{"formula": "tetragonal SrTiO3", "sg": "I4/mcm", "case": "Pd on Ti's site, net spin 1 μB at charge -1 and 2 μB at charge -2", "xc": "HISS", "remark": "depends on the cell's size; may include a distortion of the host itself; such values missed their lab check", "reorganisation energy λ for q = -1, starting at the q = -2 equilibrium geometry [eV]": 1.32, "HR factor, q = -1, starting at the q = -2 geometry": 31, "effective vibrational quantum ħΩ at charge -1 along the generalized coordinate Q between charge states -1 and -2 [meV]": 36, "reorganisation energy λ for q = -2, starting at the q = -1 equilibrium geometry [eV]": 1.39, "HR factor, q = -2, starting at the q = -1 geometry": 32, "effective vibrational quantum ħΩ at charge -2 along the generalized coordinate Q between charge states -1 and -2 [meV]": 37}
{"formula": "diamond-cubic Ge", "case": "S_Ge-Fᵢ pair, N↑ − N↓ equivalent to 1 μB at q = 0 and 0 μB at q = -1", "xc": "HSE06", "remark": "one charge is never the lowest (negative U); it has rearranged away from the named sites; such values missed their lab check", "reorganisation energy λ for q = 0, starting at the q = -1 equilibrium geometry [eV]": 0.47}
{"formula": "sapphire (Al₂O₃)", "case": "point defect Pb_Al, N↑ − N↓ equivalent to 1 μB at q = 0 and 0 μB at q = -1", "xc": "DD-r2SCAN", "remark": "such values missed their lab check", "reorganisation energy λ for q = 0, starting at the q = -1 equilibrium geometry [eV]": 1.35, "HR factor, q = 0, starting at the q = -1 geometry": 28, "effective vibrational quantum ħΩ at charge 0 along the generalized coordinate Q between charge states 0 and -1 [meV]": 39, "reorganisation energy λ for q = -1, starting at the q = 0 equilibrium geometry [eV]": 1.45, "HR factor, q = -1, starting at the q = 0 geometry": 31, "effective vibrational quantum ħΩ at charge -1 along the generalized coordinate Q between charge states 0 and -1 [meV]": 39}
{"formula": "ordered Hf₀.₅Zr₀.₅O₂", "sg": "Pc, monoclinic", "case": "point defect Ge_Hf, N↑ − N↓ equivalent to 0 μB at q = 0 and 1 μB at q = -1", "xc": "DD-r2SCAN", "remark": "one charge is never the lowest (negative U); from an extrapolated curve; such values missed their lab check", "reorganisation energy λ for q = -1, starting at the q = 0 equilibrium geometry [eV]": 2.01}
{"formula": "α-quartz SiO2", "sg": "P3221", "case": "interstitial B, net spin 0 μB at charge +1 and 1 μB at charge 0, in a metastable form at charge 0", "xc": "DD-r2SCAN", "remark": "one charge is never the lowest (negative U); from an extrapolated curve; such values missed their lab check", "reorganisation energy λ for q = 0, starting at the q = +1 equilibrium geometry [eV]": 1.87, "HR factor, q = 0, starting at the q = +1 geometry": 71}
{"formula": "monoclinic HfO₂", "sg": "P2₁/c, monoclinic", "case": "Si_Hf-Vac_O pair, O site in a shell of 3 Hf, mean radius 2.08 Å, charge states 0 and -1 with net moments of 0 μB and 1 μB respectively", "xc": "HSE06", "remark": "from an extrapolated curve; such values missed their lab check", "reorganisation energy λ for q = -1, starting at the q = 0 equilibrium geometry [eV]": 1.52}
{"formula": "2H-WS₂", "case": "point defect C_S, N↑ − N↓ equivalent to 0 μB at q = 0 and 1 μB at q = -1", "xc": "DD-r2SCAN", "remark": "such values missed their lab check", "reorganisation energy λ for q = 0, starting at the q = -1 equilibrium geometry [eV]": 0.08, "HR factor, q = 0, starting at the q = -1 geometry": 2.6, "effective vibrational quantum ħΩ at charge 0 along the generalized coordinate Q between charge states 0 and -1 [meV]": 31, "reorganisation energy λ for q = -1, starting at the q = 0 equilibrium geometry [eV]": 0.09, "HR factor, q = -1, starting at the q = 0 geometry": 2.6, "effective vibrational quantum ħΩ at charge -1 along the generalized coordinate Q between charge states 0 and -1 [meV]": 34}
{"formula": "4H-SiC", "case": "Vac_C-Hᵢ pair, C_k site, net magnetic moment 0 μB when the charge is +1 and 1 μB when it is 0", "xc": "HSE06", "remark": "such values missed their lab check", "reorganisation energy λ for q = +1, starting at the q = 0 equilibrium geometry [eV]": 0.44, "HR factor, q = +1, starting at the q = 0 geometry": 7.9, "effective vibrational quantum ħΩ at charge +1 along the generalized coordinate Q between charge states +1 and 0 [meV]": 49, "reorganisation energy λ for q = 0, starting at the q = +1 equilibrium geometry [eV]": 0.43, "HR factor, q = 0, starting at the q = +1 geometry": 7.6, "effective vibrational quantum ħΩ at charge 0 along the generalized coordinate Q between charge states +1 and 0 [meV]": 49}
{"formula": "CuAu-I ordered InGaAs2", "sg": "P-4m2", "case": "Re on Ga's site, net spin 1 μB at charge +1 and 0 μB at charge 0", "xc": "HSE06", "remark": "such values missed their lab check", "reorganisation energy λ for q = +1, starting at the q = 0 equilibrium geometry [eV]": 0.07, "HR factor, q = +1, starting at the q = 0 geometry": 3.6, "effective vibrational quantum ħΩ at charge +1 along the generalized coordinate Q between charge states +1 and 0 [meV]": 18, "reorganisation energy λ for q = 0, starting at the q = +1 equilibrium geometry [eV]": 0.07, "HR factor, q = 0, starting at the q = +1 geometry": 3.5, "effective vibrational quantum ħΩ at charge 0 along the generalized coordinate Q between charge states +1 and 0 [meV]": 19}
{"formula": "β-Si₃N₄", "case": "Mg_Si-Ti_Si pair, N↑ − N↓ equivalent to 1 μB at q = -1 and 0 μB at q = -2", "xc": "r2SCAN", "remark": "from an extrapolated curve; such values missed their lab check", "reorganisation energy λ for q = -1, starting at the q = -2 equilibrium geometry [eV]": 0.55, "HR factor, q = -1, starting at the q = -2 geometry": 7.5}
{"formula": "rhombohedral LaAlO3", "sg": "R-3c", "case": "vacancy of La, net spin 2 μB at charge -1 and 1 μB at charge -2", "xc": "HISS", "remark": "from an extrapolated curve; such values missed their lab check", "reorganisation energy λ for q = -1, starting at the q = -2 equilibrium geometry [eV]": 1.36, "HR factor, q = -1, starting at the q = -2 geometry": 47}
{"formula": "wurtzite GaN", "case": "As_N-Nᵢ pair, N↑ − N↓ equivalent to 1 μB at q = +2 and 0 μB at q = +1", "xc": "HSE06", "remark": "it has rearranged away from the named sites; one charge is never the lowest (negative U); the pair isn't bound at some charges; such values missed their lab check", "reorganisation energy λ for q = +2, starting at the q = +1 equilibrium geometry [eV]": 0.60, "HR factor, q = +2, starting at the q = +1 geometry": 16, "effective vibrational quantum ħΩ at charge +2 along the generalized coordinate Q between charge states +2 and +1 [meV]": 32, "reorganisation energy λ for q = +1, starting at the q = +2 equilibrium geometry [eV]": 0.67, "HR factor, q = +1, starting at the q = +2 geometry": 17, "effective vibrational quantum ħΩ at charge +1 along the generalized coordinate Q between charge states +2 and +1 [meV]": 34}
{"formula": "α-quartz GeO₂", "case": "point defect Mg_Ge, N↑ − N↓ equivalent to 1 μB at q = -1 and 0 μB at q = -2", "xc": "HISS", "remark": "such values missed their lab check", "reorganisation energy λ for q = -1, starting at the q = -2 equilibrium geometry [eV]": 1.30, "HR factor, q = -1, starting at the q = -2 geometry": 39, "effective vibrational quantum ħΩ at charge -1 along the generalized coordinate Q between charge states -1 and -2 [meV]": 28, "reorganisation energy λ for q = -2, starting at the q = -1 equilibrium geometry [eV]": 1.52, "HR factor, q = -2, starting at the q = -1 geometry": 39, "effective vibrational quantum ħΩ at charge -2 along the generalized coordinate Q between charge states -1 and -2 [meV]": 34}
{"formula": "zincblende ZnS", "case": "point defect P_S, N↑ − N↓ equivalent to 0 μB at q = +1 and 1 μB at q = 0", "xc": "HISS", "remark": "a lower electronic state was found; such values missed their lab check", "reorganisation energy λ for q = +1, starting at the q = 0 equilibrium geometry [eV]": 1.08, "reorganisation energy λ for q = 0, starting at the q = +1 equilibrium geometry [eV]": 2.99}
{"formula": "h-BN", "sg": "P63/mmc", "case": "N on B's site, net spin 0 μB at charge +2 and 1 μB at charge +1", "xc": "r2SCAN", "remark": "one charge would lose its carrier to a band; such values missed their lab check", "reorganisation energy λ for q = +2, starting at the q = +1 equilibrium geometry [eV]": 0.37, "HR factor, q = +2, starting at the q = +1 geometry": 2.9, "effective vibrational quantum ħΩ at charge +2 along the generalized coordinate Q between charge states +2 and +1 [meV]": 111, "reorganisation energy λ for q = +1, starting at the q = +2 equilibrium geometry [eV]": 0.42, "HR factor, q = +1, starting at the q = +2 geometry": 3.2, "effective vibrational quantum ħΩ at charge +1 along the generalized coordinate Q between charge states +2 and +1 [meV]": 118}
{"formula": "rutile SnO₂", "sg": "P4₂/mnm, tetragonal", "case": "point defect S_O, total magnetic moment 0 μB for q = +6 and 1 μB for q = +5, metastable configuration at q = +5", "xc": "DD-r2SCAN", "remark": "it has rearranged away from the named sites; one charge is never the lowest (negative U); the same atoms are lower as another defect; an unsure charge correction; such values missed their lab check", "reorganisation energy λ for q = +6, starting at the q = +5 equilibrium geometry [eV]": 2.93}
{"formula": "wurtzite AlN", "case": "point defect Ta_Al, N↑ − N↓ equivalent to 2 μB at q = 0 and 3 μB at q = -1", "xc": "DD-r2SCAN", "remark": "such values missed their lab check", "reorganisation energy λ for q = 0, starting at the q = -1 equilibrium geometry [eV]": 1.23, "HR factor, q = 0, starting at the q = -1 geometry": 47, "effective vibrational quantum ħΩ at charge 0 along the generalized coordinate Q between charge states 0 and -1 [meV]": 23, "reorganisation energy λ for q = -1, starting at the q = 0 equilibrium geometry [eV]": 0.96, "HR factor, q = -1, starting at the q = 0 geometry": 38, "effective vibrational quantum ħΩ at charge -1 along the generalized coordinate Q between charge states 0 and -1 [meV]": 21}
{"formula": "β-Ga₂O₃", "case": "Mg_Ga-Vac_Ga pair, Ga sites with 4 O ligands, mean bond length 1.84 Å, and 4 O ligands, mean bond length 1.84 Å, net spin moment 1 μB when the charge is +1 and 2 μB when it is 0, metastable geometry at charge 0", "xc": "HISS", "remark": "the same atoms are lower as another defect; one charge is never the lowest (negative U); the pair isn't bound at some charges; such values missed their lab check", "reorganisation energy λ for q = +1, starting at the q = 0 equilibrium geometry [eV]": 2.58}
{"formula": "c-In₂O₃", "case": "point defect Au_In, In site type: 6 × O at mean 2.19 Å, spin polarization 1 μB at q = +1 and 0 μB at q = 0, metastable minimum used for q = +1", "xc": "r2SCAN", "remark": "one charge is never the lowest (negative U); such values missed their lab check", "reorganisation energy λ for q = +1, starting at the q = 0 equilibrium geometry [eV]": 0.70, "HR factor, q = +1, starting at the q = 0 geometry": 20, "effective vibrational quantum ħΩ at charge +1 along the generalized coordinate Q between charge states +1 and 0 [meV]": 28, "reorganisation energy λ for q = 0, starting at the q = +1 equilibrium geometry [eV]": 0.89, "HR factor, q = 0, starting at the q = +1 geometry": 27, "effective vibrational quantum ħΩ at charge 0 along the generalized coordinate Q between charge states +1 and 0 [meV]": 28}
{"formula": "calcium fluoride CaF₂", "sg": "Fm3̄m, cubic", "case": "point defect Vac_Ca, N↑ − N↓ equivalent to 0 μB at q = 0 and 1 μB at q = -1", "xc": "HISS", "remark": "a lower electronic state was found; such values missed their lab check", "reorganisation energy λ for q = 0, starting at the q = -1 equilibrium geometry [eV]": 3.63, "reorganisation energy λ for q = -1, starting at the q = 0 equilibrium geometry [eV]": 6.02}
{"formula": "rutile (TiO₂)", "case": "point defect Hg_Ti, N↑ − N↓ equivalent to 1 μB at q = +1 and 0 μB at q = 0", "xc": "HISS", "remark": "one charge is never the lowest (negative U); depends on the cell's size; such values missed their lab check", "reorganisation energy λ for q = +1, starting at the q = 0 equilibrium geometry [eV]": 1.00, "HR factor, q = +1, starting at the q = 0 geometry": 17, "effective vibrational quantum ħΩ at charge +1 along the generalized coordinate Q between charge states +1 and 0 [meV]": 51, "reorganisation energy λ for q = 0, starting at the q = +1 equilibrium geometry [eV]": 1.07, "HR factor, q = 0, starting at the q = +1 geometry": 19, "effective vibrational quantum ħΩ at charge 0 along the generalized coordinate Q between charge states +1 and 0 [meV]": 51}
{"formula": "zinc-blende GaAs", "sg": "F-43m", "case": "Pd on Ga's site, net spin 2 μB at charge +1 and 3 μB at charge 0", "xc": "DD-r2SCAN", "remark": "the spin is unsure; such values missed their lab check", "reorganisation energy λ for q = +1, starting at the q = 0 equilibrium geometry [eV]": 0.06, "HR factor, q = +1, starting at the q = 0 geometry": 3.8, "effective vibrational quantum ħΩ at charge +1 along the generalized coordinate Q between charge states +1 and 0 [meV]": 13, "reorganisation energy λ for q = 0, starting at the q = +1 equilibrium geometry [eV]": 0.07, "HR factor, q = 0, starting at the q = +1 geometry": 4.1, "effective vibrational quantum ħΩ at charge 0 along the generalized coordinate Q between charge states +1 and 0 [meV]": 14}
{"formula": "Si-I", "case": "Sb_Si-Te_Si pair, N↑ − N↓ equivalent to 0 μB at q = +3 and 1 μB at q = +2", "xc": "DD-r2SCAN", "remark": "the pair isn't bound at some charges; such values missed their lab check", "reorganisation energy λ for q = +3, starting at the q = +2 equilibrium geometry [eV]": 0.22, "HR factor, q = +3, starting at the q = +2 geometry": 13, "effective vibrational quantum ħΩ at charge +3 along the generalized coordinate Q between charge states +3 and +2 [meV]": 16, "reorganisation energy λ for q = +2, starting at the q = +3 equilibrium geometry [eV]": 0.17, "HR factor, q = +2, starting at the q = +3 geometry": 14, "effective vibrational quantum ħΩ at charge +2 along the generalized coordinate Q between charge states +3 and +2 [meV]": 12}
{"formula": "hexagonal La₂O₃", "sg": "P3̄m1, trigonal", "case": "point defect Cr_La, N↑ − N↓ equivalent to 1 μB at q = +2 and 2 μB at q = +1", "xc": "HISS", "remark": "such values missed their lab check", "reorganisation energy λ for q = +2, starting at the q = +1 equilibrium geometry [eV]": 1.34, "HR factor, q = +2, starting at the q = +1 geometry": 35, "effective vibrational quantum ħΩ at charge +2 along the generalized coordinate Q between charge states +2 and +1 [meV]": 35, "reorganisation energy λ for q = +1, starting at the q = +2 equilibrium geometry [eV]": 1.39, "HR factor, q = +1, starting at the q = +2 geometry": 36, "effective vibrational quantum ħΩ at charge +1 along the generalized coordinate Q between charge states +2 and +1 [meV]": 35}
{"formula": "zinc-blende InP", "sg": "F-43m", "case": "In on P's site, net spin 2 μB at charge +2 and 3 μB at charge +1", "xc": "HISS", "remark": "the spin is unsure; such values missed their lab check", "reorganisation energy λ for q = +2, starting at the q = +1 equilibrium geometry [eV]": 0.33, "HR factor, q = +2, starting at the q = +1 geometry": 32, "effective vibrational quantum ħΩ at charge +2 along the generalized coordinate Q between charge states +2 and +1 [meV]": 9, "reorganisation energy λ for q = +1, starting at the q = +2 equilibrium geometry [eV]": 0.59, "HR factor, q = +1, starting at the q = +2 geometry": 35, "effective vibrational quantum ħΩ at charge +1 along the generalized coordinate Q between charge states +2 and +1 [meV]": 16}
{"formula": "orthorhombic GeSe", "case": "point defect Pdᵢ", "xc": "r2SCAN+rVV10 with HSE06 band edges", "remark": "a lower state may be missing; a charge may not be stable; unreliable, as a larger cell changes the relaxation energy greatly", "structural relaxation energy after a defect of charge +1 captures an electron [eV]": 0.26, "average phonon energy for electron capture in charge state +1 [meV]": 16}
{"formula": "HfSiO₄", "sg": "I4₁/amd, tetragonal", "case": "point defect Ni_Hf, N↑ − N↓ equivalent to 3 μB at q = +1 and 2 μB at q = 0", "xc": "DD-r2SCAN", "remark": "such values missed their lab check", "reorganisation energy λ for q = +1, starting at the q = 0 equilibrium geometry [eV]": 0.98, "HR factor, q = +1, starting at the q = 0 geometry": 20, "effective vibrational quantum ħΩ at charge +1 along the generalized coordinate Q between charge states +1 and 0 [meV]": 41, "reorganisation energy λ for q = 0, starting at the q = +1 equilibrium geometry [eV]": 1.03, "HR factor, q = 0, starting at the q = +1 geometry": 21, "effective vibrational quantum ħΩ at charge 0 along the generalized coordinate Q between charge states +1 and 0 [meV]": 41}
{"formula": "rocksalt MgO", "case": "point defect C_O, N↑ − N↓ equivalent to 1 μB at q = -1 and 0 μB at q = -2", "xc": "r2SCAN", "remark": "such values missed their lab check", "reorganisation energy λ for q = -1, starting at the q = -2 equilibrium geometry [eV]": 1.12, "HR factor, q = -1, starting at the q = -2 geometry": 16, "effective vibrational quantum ħΩ at charge -1 along the generalized coordinate Q between charge states -1 and -2 [meV]": 64, "reorganisation energy λ for q = -2, starting at the q = -1 equilibrium geometry [eV]": 1.12, "HR factor, q = -2, starting at the q = -1 geometry": 15, "effective vibrational quantum ħΩ at charge -2 along the generalized coordinate Q between charge states -1 and -2 [meV]": 65}
{"formula": "Si2N2O", "sg": "Cmc21", "case": "Mn on Si's site, net spin 4 μB at charge -1 and 5 μB at charge -2", "xc": "HSE06", "remark": "such values missed their lab check", "reorganisation energy λ for q = -1, starting at the q = -2 equilibrium geometry [eV]": 1.06, "HR factor, q = -1, starting at the q = -2 geometry": 23, "effective vibrational quantum ħΩ at charge -1 along the generalized coordinate Q between charge states -1 and -2 [meV]": 40, "reorganisation energy λ for q = -2, starting at the q = -1 equilibrium geometry [eV]": 1.06, "HR factor, q = -2, starting at the q = -1 geometry": 24, "effective vibrational quantum ħΩ at charge -2 along the generalized coordinate Q between charge states -1 and -2 [meV]": 37}
{"formula": "rhombohedral MoS₂", "case": "point defect Cl_S, substitutional site 3a, coordination number 3 with Mo ligands, mean bond length at the site 2.40 Å", "xc": "HSE06", "remark": "unreliable, as a larger cell changes the relaxation energy greatly; this method missed its lab check on levels", "relaxation energy E_rel (hole capture, initial charge 0) [eV]": 0.19}